Calculated properties

crystal & space group & case & method & remark & result \\
\hline
AgLi4NBr2 & R-3m & on the lattice of NaLi4NBr2 & DFT-r2SCAN & doubtful & ε(0) 12.0 \\
IrNi4 & I4/m & - & PET-OMat-S (machine-learned potential) & without LO-TO splitting & highest phonon wavenumber at q = 0 (without LO–TO splitting) 254 cm⁻¹ \\
Sr$_4$AsI$_5$ & C2/m & - & rev-vdW-DF2 & - & enthalpy of formation -1.91 eV/atom \\
Sc$_3$Pd$_2$Cu & P4/mmm & - & DFT-PBEsol & - & enthalpy of formation -0.69 eV/atom \\
Ti$_3$Mo$_5$ & Amm2 & - & DFT-PBEsol & - & K$_0$ 205 GPa \\
Sc$_2$RhPd & P4/mmm & - & DFT (LDA) & - & electronic density of states near the Fermi level (within about 0.2 eV) 0.557 states/eV per atom; ⟨v$_F$⟩ 5.034 10⁵ m/s \\
P$_2$SSe$_2$ & C2/m & - & rVV10 & - & mean P NN distance 2.269 Å \\
WAu$_3$ & P6$_3$/mmc & - & DFT-HSE06 & without LO-TO splitting & highest phonon wavenumber at q = 0 (without LO–TO splitting) 168 cm⁻¹ \\
Ru$_2$CuAl$_3$ & P3m1 & lattice fixed to that of Ag$_2$CuAl$_3$ & DFT-r2SCAN & - & electronic density of states near the Fermi level (within about 0.2 eV) 0.615 states/eV per atom; intraband plasma frequency ω$_p$ (isotropic average) 3.196 eV; intraband plasma frequency ω$_p$ (E ∥ ab) 3.819 eV; Drude plasma energy ħω_p along the c axis 1.218 eV; ρ × λ (directional average) 17.39 10⁻¹⁶ Ω m²; ρ$_{0λ}$ within the basal plane 12.46 10⁻¹⁶ Ω m² \\
tetragonal YC$_2$ & - & under uniaxial strain of +2% in the [110] direction & CHGNet 0.3.0 (machine-learned potential) & - & energy relative to the unstrained structure 2.465 meV/atom; uniaxial tensile stress (negative in compression) 2.382 GPa \\
Ir4Ni & R-3m & -1% biaxial strain in the (0001) plane & DFT (LDA) & - & electronic density of states near the Fermi level (within about 0.2 eV) 1.177 states/eV per atom \\
Pd$_3$In & Pm$\bar{3}$m & under uniaxial strain of -1% in the [001] direction & DFT (LDA) & - & electronic density of states near the Fermi level (within about 0.2 eV) 0.806 states/eV per atom; ⟨v$_F$⟩ 3.611 10⁵ m/s; energy relative to the unstrained structure 0.287 meV/atom; uniaxial tensile stress (negative in compression) -0.612 GPa \\